- celestine (SrSO4) (Pnma), (001) surface, 6.9 Å film: HSE06 mean distance to the nearest neighbour 1.648 Å, distance between the film's outermost nuclei 6.191 Å, shortest distance between two atoms 1.437 Å
- Pd2NiAu (R-3m), (11-20) surface, 6.9 Å film: r2SCAN mean distance to the nearest neighbour 2.564 Å, distance between the film's outermost nuclei 5.745 Å, shortest distance between two atoms 2.389 Å
- rubidium, (001)-oriented film, t ≈ 11 Å, outermost Rb atoms replaced with Na: PBEsol mean distance to the nearest neighbour 4.235 Å, height between the outermost atoms 5.573 Å, distance from a replaced site to the nearest atom of the rest of the film 4.235 Å
- tetragonal Pt$_4$IrSc$_5$ (P4/mmm), (110) face, thickness t = 9.3 Å: r2SCAN mean distance to the nearest neighbour 2.725 Å, distance between the film's outermost nuclei 7.033 Å, shortest distance between two atoms 2.607 Å
- monoclinic Ba$_2$N$_2$At (C2/c), (010) face, thickness t = 4.4 Å: r2SCAN mean distance to the nearest neighbour 2.280 Å, distance between the film's outermost nuclei 2.947 Å, shortest distance between two atoms 1.300 Å
- tetragonal NiZrSi (I4/mmm), (001) face, thickness t = 6.5 Å: r2SCAN mean distance to the nearest neighbour 2.493 Å, distance between the film's outermost nuclei 4.131 Å, shortest distance between two atoms 2.388 Å
- tetragonal GaZn$_2$PN$_4$ (I$\bar{4}$), (100) face, thickness t = 11.1 Å: PBEsol mean distance to the nearest neighbour 1.767 Å, distance between the film's outermost nuclei 10.87 Å, shortest distance between two atoms 1.587 Å
- orthorhombic MoW$_2$Ta (Immm), (010) face, thickness t = 8.9 Å: r2SCAN mean distance to the nearest neighbour 2.692 Å, distance between the film's outermost nuclei 6.728 Å, shortest distance between two atoms 2.653 Å
- tetragonal Nb$_5$Se$_2$ (I4/mmm), 2D form, thickness of 2 layers: r2SCAN+D3(BJ) mean distance to the nearest neighbour 2.739 Å, height between the outermost atoms 20.55 Å, mean spacing of the layers 11.62 Å
- BaNi2SnSb (P4/nmm), (100) surface, 9.0 Å film: r2SCAN mean distance to the nearest neighbour 2.656 Å, distance between the film's outermost nuclei 7.129 Å, shortest distance between two atoms 2.473 Å
- trigonal Pd$_2$Te$_3$ (P$\bar{3}$m1), (10$\bar{1}$0) face, thickness t = 14.2 Å: r2SCAN mean distance to the nearest neighbour 2.700 Å, distance between the film's outermost nuclei 13.23 Å, shortest distance between two atoms 2.664 Å
- tetragonal Sn$_2$Ca$_4$N (I4$_1$/amd), (001) face, thickness t = 14.3 Å: r2SCAN mean distance to the nearest neighbour 2.638 Å, distance between the film's outermost nuclei 12.21 Å, shortest distance between two atoms 2.296 Å
- tetragonal ULi$_3$O$_4$ (I4/mmm), (100) face, thickness t = 11.1 Å: PBEsol mean distance to the nearest neighbour 2.057 Å, distance between the film's outermost nuclei 8.922 Å, shortest distance between two atoms 1.972 Å
- Li2PbO3, (010) film, about 14 Å thick, with Sn for the outermost Pb: PBEsol mean distance to the nearest neighbour 2.023 Å, height between the outermost atoms 12.47 Å, distance from a replaced site to the nearest atom of the rest of the film 1.917 Å
- tetragonal AuVNb$_2$ (P4/mmm), (110) face, thickness t = 9.1 Å: r2SCAN mean distance to the nearest neighbour 2.626 Å, distance between the film's outermost nuclei 6.922 Å, shortest distance between two atoms 2.511 Å
- triclinic SrCl$_4$ (P$\bar{1}$), (100) face, thickness t = 20.3 Å: r2SCAN mean distance to the nearest neighbour 2.508 Å, distance between the film's outermost nuclei 19.34 Å, shortest distance between two atoms 2.077 Å
- monoclinic Pt$_2$TaSe$_3$Te$_3$ (Cm), (010) face, thickness t = 5.8 Å: r2SCAN mean distance to the nearest neighbour 2.502 Å, distance between the film's outermost nuclei 4.466 Å, shortest distance between two atoms 2.394 Å
- Cu2GeSSe2 (Imm2), (100) surface, 11.7 Å film: PBEsol mean distance to the nearest neighbour 2.279 Å, distance between the film's outermost nuclei 10.07 Å, shortest distance between two atoms 2.199 Å
- monoclinic In$_6$TeS$_3$Se$_2$ (Cm), 2D form, 1-layer slab: r2SCAN+D3(BJ) mean distance to the nearest neighbour 2.582 Å, height between the outermost atoms 5.666 Å, lattice constant a 3.997 Å, lattice constant b 20.65 Å
- hexagonal In$_2$Ca (P6$_3$/mmc), (11$\bar{2}$0) face, thickness t = 7.3 Å: r2SCAN (remark: doubtful: the cells may differ in a second way, such as a distortion that only some of them made, so their differences needn't come from the stated change) mean distance to the nearest neighbour 3.111 Å, distance between the film's outermost nuclei 5.267 Å, shortest distance between two atoms 2.963 Å
- orthorhombic RhLaGe$_2$ (Cmcm), (001) face, thickness t = 8.7 Å: r2SCAN mean distance to the nearest neighbour 2.653 Å, distance between the film's outermost nuclei 6.694 Å, shortest distance between two atoms 2.451 Å
- Ba2GaSnAs (P21/m), (010) surface, 6.9 Å film: r2SCAN mean distance to the nearest neighbour 2.798 Å, distance between the film's outermost nuclei 5.053 Å, shortest distance between two atoms 2.389 Å
- rhombohedral Sn$_2$AuSb (R$\bar{3}$m), (11$\bar{2}$0) face, thickness t = 8.4 Å: r2SCAN mean distance to the nearest neighbour 2.830 Å, distance between the film's outermost nuclei 6.788 Å, shortest distance between two atoms 2.786 Å
- orthorhombic RhV (Cmmm), (100) face, thickness t = 14.4 Å: r2SCAN mean distance to the nearest neighbour 2.446 Å, distance between the film's outermost nuclei 13.62 Å, shortest distance between two atoms 2.230 Å